First-principles data

Formula & Case & Functional & Remark & Piezoelectric modulus d$_{33}$,f of a laterally clamped film along the surface normal [pm/V] \\
\hline
wurtzite AlN doped with 8.33% In on the cation sites & (0001) layer biaxially strained by 0%, one quasi-random Al$_{44}$In$_{4}$N$_{48}$ structure, one polar domain & LDA & the same calculation in r2SCAN+rVV10 missed its lab check & 4.27 \\
polar orthorhombic (Pca21) Hf0.5Zr0.5O2 with Sn on 6.25% of the cation sites & (001) film at -2% biaxial strain, one quasi-random Hf15Zr15Sn2O64 cell, single domain, axis 1 the long one and 3 along the polarization as counted from fluorite & LDA & not checked against measurements & -2.70 \\
polar orthorhombic (Pca21) HfO$_{2}$ with Al on 12.5% of the cation sites and compensating vacancies on 3.12% of the O sites & film orientation (001), biaxial strain -2%, alloy model: one Hf$_{28}$Al$_{4}$O$_{62}$ SQS, domain state: single, tensor axes: 1 = long axis, 3 = P direction from the fluorite reference & r2SCAN & not checked against measurements; a more distorted form of the stress-free polar phase is lower & -4.21 \\
Ti-substituted Pca2₁ Hf$_{0.5}$Zr$_{0.5}$O$_{2}$, 6.25% of cation sites & film orientation (001), biaxial strain +2%, alloy model: one Hf$_{15}$Zr$_{15}$Ti$_{2}$O$_{64}$ SQS, domain state: single, tensor axes: 1 = long axis, 3 = P direction from the fluorite reference & r2SCAN+rVV10 & not checked against measurements & -6.42 \\
wurtzite AlN doped with 41.7% Sc on the cation sites & (0001) layer biaxially strained by 0%, one quasi-random Al$_{28}$Sc$_{20}$N$_{48}$ structure, one polar domain & r2SCAN & not checked against measurements; functionals disagree widely & 15.36 \\
GaN (wurtzite), Ca content 8.33% and Zr content 8.33% of cation sites & (0001) layer biaxially strained by +2%, one quasi-random Ga$_{40}$Ca$_{4}$Zr$_{4}$N$_{48}$ structure, one polar domain & r2SCAN+rVV10 & this method missed its lab check & 5.77 \\
Ge-substituted Pca2₁ Hf$_{0.5}$Zr$_{0.5}$O$_{2}$, 6.25% of cation sites & film orientation (001), biaxial strain -1%, alloy model: one Hf$_{15}$Zr$_{15}$Ge$_{2}$O$_{64}$ SQS, domain state: single, tensor axes: 1 = long axis, 3 = P direction from the fluorite reference & PBEsol & not checked against measurements & -3.49 \\
polar orthorhombic (Pca21) HfO2 with Sr on 3.12% of the cation sites and compensating vacancies on 1.56% of the O sites & (001) film at +2% biaxial strain, one quasi-random Hf31SrO63 cell, single domain, axis 1 the long one and 3 along the polarization as counted from fluorite & LDA & not checked against measurements & -5.75 \\
wurtzite GaN doped with 33.3% La on the cation sites & (0001) layer biaxially strained by +2%, one quasi-random Ga$_{32}$La$_{16}$N$_{48}$ structure, one polar domain & r2SCAN+rVV10 & this method missed its lab check; functionals disagree widely & 8.14 \\
wurtzite Al$_{0.75}$Sc$_{0.25}$N doped with 8.33% Ga on the cation sites & (0001) layer biaxially strained by +1%, one quasi-random Al$_{32}$Sc$_{12}$Ga$_{4}$N$_{48}$ structure, one polar domain & LDA & the same calculation in r2SCAN+rVV10 missed its lab check & 12.60 \\
wurtzite GaN doped with 33.3% Lu on the cation sites & (0001) layer biaxially strained by -3%, one quasi-random Ga$_{32}$Lu$_{16}$N$_{48}$ structure, one polar domain & LDA & the same calculation in r2SCAN+rVV10 missed its lab check & 3.08 \\
polar orthorhombic (Pca21) Hf$_{0.5}$Zr$_{0.5}$O$_{2}$ with Ba on 3.12% of the cation sites and compensating vacancies on 1.56% of the O sites & film orientation (001), biaxial strain +2%, alloy model: one Zr$_{16}$Hf$_{15}$BaO$_{63}$ SQS, domain state: single, tensor axes: 1 = long axis, 3 = P direction from the fluorite reference & PBEsol & not checked against measurements & -6.45 \\
Hf$_{0.5}$Zr$_{0.5}$O$_{2}$, polar orthorhombic phase (Pca21) & film orientation (111), biaxial strain +1%, alloy model: one Hf$_{16}$Zr$_{16}$O$_{64}$ SQS, domain state: single, tensor axes: 1 = long axis, 3 = P direction from the fluorite reference & r2SCAN+rVV10 & not checked against measurements & -1.79 \\
wurtzite GaN with Lu on 8.33% of the cation sites & (0001) film at +1% biaxial strain, one quasi-random Ga44Lu4N48 cell, single domain & r2SCAN & the same calculation in r2SCAN+rVV10 missed its lab check & 3.57 \\
AlN (wurtzite), Ca content 8.33% and Zr content 8.33% of cation sites & (0001) layer biaxially strained by -3%, one quasi-random Al$_{40}$Ca$_{4}$Zr$_{4}$N$_{48}$ structure, one polar domain & PBEsol & the same calculation in r2SCAN+rVV10 missed its lab check & 3.34 \\
wurtzite GaN doped with 8.33% Sc on the cation sites & (0001) layer biaxially strained by +1%, one quasi-random Ga$_{44}$Sc$_{4}$N$_{48}$ structure, one polar domain & LDA & the same calculation in r2SCAN+rVV10 missed its lab check & 3.57 \\
Y- and Nb-codoped o-ZrO$_{2}$ (Pca2₁), Y at 6.25% and Nb at 6.25% of the cation sublattice & film orientation (001), biaxial strain +2%, alloy model: one Zr$_{28}$Y$_{2}$Nb$_{2}$O$_{64}$ SQS, domain state: single, tensor axes: 1 = long axis, 3 = P direction from the fluorite reference & LDA & not checked against measurements & -7.37 \\
polar orthorhombic (Pca21) HfO2 with Ti on 12.5% of the cation sites & (111) film at 0% biaxial strain, one quasi-random Hf28Ti4O64 cell, single domain, axis 1 the long one and 3 along the polarization as counted from fluorite & PBEsol & not checked against measurements & -2.75 \\
Al- and Ta-codoped o-ZrO$_{2}$ (Pca2₁), Al at 6.25% and Ta at 6.25% of the cation sublattice & film orientation (001), biaxial strain -2%, alloy model: one Zr$_{28}$Al$_{2}$Ta$_{2}$O$_{64}$ SQS, domain state: single, tensor axes: 1 = long axis, 3 = P direction from the fluorite reference & PBEsol & not checked against measurements; functionals disagree widely & -2.62 \\
polar orthorhombic (Pca21) ZrO$_{2}$ with Lu on 6.25% of the cation sites and compensating vacancies on 1.56% of the O sites & film orientation (111), biaxial strain +2%, alloy model: one Zr$_{30}$Lu$_{2}$O$_{63}$ SQS, domain state: single, tensor axes: 1 = long axis, 3 = P direction from the fluorite reference & LDA & not checked against measurements & 2.44 \\
polar orthorhombic (Pca21) ZrO$_{2}$ with La on 6.25% of the cation sites and compensating vacancies on 1.56% of the O sites & film orientation (001), biaxial strain +1%, alloy model: one Zr$_{30}$La$_{2}$O$_{63}$ SQS, domain state: single, tensor axes: 1 = long axis, 3 = P direction from the fluorite reference & LDA & not checked against measurements & -6.16 \\
Ti-substituted Pca2₁ ZrO$_{2}$, 12.5% of cation sites & film orientation (001), biaxial strain -2%, alloy model: one Zr$_{28}$Ti$_{4}$O$_{64}$ SQS, domain state: single, tensor axes: 1 = long axis, 3 = P direction from the fluorite reference & r2SCAN+rVV10 & not checked against measurements & -2.98 \\
polar orthorhombic (Pca21) ZrO2 with Gd on 12.5% of the cation sites and compensating vacancies on 3.12% of the O sites & (001) film at 0% biaxial strain, one quasi-random Zr28Gd4O62 cell, single domain, axis 1 the long one and 3 along the polarization as counted from fluorite & PBEsol & not checked against measurements; a more distorted form of the stress-free polar phase is lower & -2.86 \\
polar orthorhombic (Pca21) HfO$_{2}$ with In on 6.25% of the cation sites and compensating vacancies on 1.56% of the O sites & film orientation (111), biaxial strain +2%, alloy model: one Hf$_{30}$In$_{2}$O$_{63}$ SQS, domain state: single, tensor axes: 1 = long axis, 3 = P direction from the fluorite reference & r2SCAN+rVV10 & not checked against measurements & -0.60 \\